Calculated properties

With r²SCAN+rVV10, we obtain for AlMe2(OiPr) adsorbed on bare θ-TaN(0001), ending in Ta (undissociated, 1.12 molecules/nm²) (remark: the surface is metastable, as it has a lower form; at best metastable, as a reacted form is lower in r2SCAN+rVV10) a closest bonding distance of adsorbate Al to surface Ta of 2.77 angstrom, a closest bonding distance of adsorbate C to surface Ta of 2.43 angstrom, a closest bonding distance of adsorbate H to surface Ta of 2.12 angstrom, a closest bonding distance of adsorbate O to surface Ta of 2.06 angstrom, a largest Al-O bond length change upon adsorption of 0.159 angstrom and a largest Al-C bond length change upon adsorption of 0.139 angstrom.